Calculated properties

1. tetragonal HfRhScZn (P4mm, #99): optB88-vdW calculated bandgap 0.00 eV
2. Li2Ba2PAs (P-6m2): B1WC calculated smallest direct gap 1.685 eV
3. tetragonal Au2HfIn (P4/mmm, #123): DFT (LDA) calculated bandgap 0.00 eV
4. NaSnCl3 (R3c): PET-MAD-S 1.6 (machine-learned potential) Hill-averaged shear modulus GH 4.99 GPa, Young's modulus E in the Hill approximation 12.49 GPa, second-order elastic constant C11 16.97 GPa, second-order elastic constant C12 8.98 GPa, second-order elastic constant C13 3.54 GPa, second-order elastic constant C33 12.52 GPa
5. ReInAl2 (I4/mmm): DFT-PBEsol second-order elastic constant C13 95.16 GPa, second-order elastic constant C33 238.4 GPa, second-order elastic constant C44 69.85 GPa, Hill-averaged Poisson ratio 0.327
6. tetragonal MoTa2W5 (P-4m2, #115): DFT-r2SCAN volume 16.3 A^3/atom
7. trigonal O6PbRuTe (P312, #149): vdW-DF2 volume 15.4 A^3/atom
8. trigonal Cd2HgS6Zn3 (P3m1, #156), (10-10)-plane biaxial strain: +2%, cell clamped out of plane: DFT-HSE06 calculated bandgap 1.71 eV
9. hexagonal Al5Ba (P6/mmm, #191): DFT-PBEsol K0 53 GPa
10. orthorhombic BeCd3SeTe3 (Pmm2, #25), same cell size and shape as Hg3BeSeTe3: PBEsol+D3 calculated smallest direct gap 0.832 eV
11. cubic NiSiTa (F-43m, #216), external pressure of 5 GPa: HSE12s calculated bandgap 0.00 eV
12. tetragonal Ga2IrRu (P4/mmm, #123): GAM formation energy -0.71 eV/atom
13. Pd2InSn (P4/mmm): DFT-HSE06 formation energy -0.63 eV/atom
14. rhombohedral SSnY2 (R-3m, #166): DFT (LDA) second-order elastic constant C13 80.52 GPa, second-order elastic constant C33 125.8 GPa, second-order elastic constant C44 54.76 GPa, Hill-averaged Poisson ratio 0.356, isotropic aggregate VP 4.565 km s⁻¹, S-wave velocity of the polycrystalline material 2.158 km s⁻¹
15. cubic CuGaIrTi (F-43m, #216): MS0 formation energy -0.58 eV/atom
16. RbKO (R-3m): DFT-HSE06 average electron effective mass 0.39 mₑ